PET-MAD-S 1.6 (machine-learned potential) predicts that V4N [Pm-3m] (remark: without LO-TO splitting) has a highest phonon wavenumber at q = 0 (without LO–TO splitting) of 700 cm^-1.
revTPSS gives BeGeAs2 [R3m] an E_form of -0.12 eV/atom.
DFT (PBEsol) predicts that SrCaVO4 [I4mm] has a cell length a of 3.740 Å, a unit-cell edge length c of 12.27 Å, a volumetric mass density of 4.697 g/cm³, an average nearest-neighbor distance ⟨dNN⟩ of 2.040 Å, a min. Sr–1NN distance of 2.368 Å and a maximum distance from Sr to its first-shell neighbors of 2.653 Å.
PET-MAD-S 1.6+D3(BJ) (machine-learned potential) predicts that KNbS3 [R3m] (-0.75% uniaxial strain along [0001]) has a volume of 23.2 Å^3/atom.
SevenNet-l3i5 (machine-learned potential) predicts that Co3Ni2Ag [P-3m1] has a compression modulus of 181 GPa.
MACE-MPA-0 (machine-learned potential) predicts that zinc-blende GeC [F-43m] (+2% biaxial strain in the (001) plane) has a volume of 12.6 Å^3/atom.
hybrid DFT (HSE06) predicts that a two-dimensional crystal of ZnGa2S4 has a calculated direct gap Eg,dir of 2.580 eV.
DFT (PBEsol) gives YCu4Al8 [I4/mmm] (+3% equibiaxial strain in (001)) a lattice strain Δd/d0 of the (001) planes of -1.433 %.